Calculations on LaRuIrAsP (C2221, no. 20) with MACE-MPA-0 (machine-learned potential) (remark: doubtful: it relaxed to a cell whose proportions differ from the given one's by over 8%) yield a cell volume per atom of 18.1 A^3/atom.
With EAM (force field), we obtain for Ag7Cu(100) (Cmmm, no. 65) (11.7 Å film) a surface formation energy of 1.05 J/m².
Calculations on a (001) slab of MgScNi (about 8 Å thick (on the ordered crystal's own axes)) with DFT (LDA) yield a density of electronic states g(E) within roughly 0.2 eV on either side of the Fermi level of 0.925 states/eV per atom.
Calculations on an In_Hg center in CdHgTe2 (P3121, no. 152) (1 in 9) with r2SCAN+D3(BJ) yield an energy of substitution of 0.14 eV.
Calculations on W5RuIr4 (P4/mmm, no. 123) with PET-OMat-S (machine-learned potential) yield an arithmetic mean of the Voigt and Reuss shear moduli of 168.4 GPa, a modulus of elasticity (Hill average) of 429.7 GPa, a C11 of 622.4 GPa, a C12 of 102.7 GPa, a C13 of 223.7 GPa and a C33 of 527.9 GPa.
Calculations on Sc4Ru3Co (I4/mmm, no. 139) with DFT (PBEsol) yield a B_0 of 150 GPa.
Calculations on an Y_V center in alpha-V2O5 (1 in 8) with r2SCAN+D3(BJ)-ATM yield a net μ_spin per cell of 2 Bohr magnetons and a maximum site-projected spin moment of 1.293 Bohr magnetons.
With DFT (LDA), we obtain for CoPtZn2 (Fm-3m) (remark: doubtful) a density of electronic states g(E) within roughly 0.4 eV on either side of the Fermi level of 0.737 states/eV per atom.
With DFT (PBEsol), we obtain for CoCuSnBi(11-20) (P3m1, no. 156) (4.1 Å film) (remark: doubtful) a density of electronic states g(E) within roughly 0.2 eV on either side of the Fermi level of 0.582 states/eV per atom.
Calculations on Pt5AgZn6(010) (Cmmm, no. 65) (12.0 Å film) with DFT (PBEsol) yield a vacuum work function of 4.89 eV.
With EV93, we obtain for CoAs2O6(10-11) (P-31m, no. 162) (6.1 Å film) (remark: not the ground state) an ionization potential of 6.00 eV.
Calculations on a (100) slab of HfZrTa2Si2 (about 8 Å thick, with Mo for the outermost Ta) with HISS yield a density of electronic states g(E) within roughly 0.2 eV on either side of the Fermi level of 0.423 states/eV per atom, a spin polarisation of the electronic states near the Fermi level of -2.43 % and a maximum site-projected spin moment of 0.311 Bohr magnetons.
Calculations on Ba3AlN3(0001) (P63/m, no. 176) (11.1 Å film) with DFT (PBEsol) yield a surface formation energy of 0.43 J/m².
Calculations on a Sb_Te center (next to 2 Ti and 1 Zr) in ZrTiSe3Te (Pm, no. 6) (1 in 4) with HSE06+D3(BJ) yield a density of electronic states g(E) within roughly 0.4 eV on either side of the Fermi level of 0.207 states/eV per atom.
With MS0, we obtain for Hf2Cr3Si (P63/mmc) a density of electronic states g(E) within roughly 0.4 eV on either side of the Fermi level of 0.844 states/eV per atom.
Calculations on the (010) surface of PtNiGe2 (P21/m) (5.4 Å film) with DFT (r2SCAN) yield a surface formation energy of 1.41 J/m².